Ir₂Sm₂Li in Immm, orthorhombic | DFT-r2SCAN (remark: 4f moments left out) | magnetic moment per atom 0.00 μB per atom